Simulation summary

crystal & system & functional & remark & formation enthalpy at the electrode's Fermi level, hcp yttrium and hcp hafnium references [eV] \\
\hline
Y on Hf's site in a stack of monoclinic HfO2(010) between TiN(001) electrodes with 3.7 more O per nm² & 2.8 Å from the electrode's outer plane at interface 1, at a site bonded to 6 O, 9.4×10¹³ per cm² & DFT (PBEsol) & one site in one model; not checked against measurements & -0.32 \\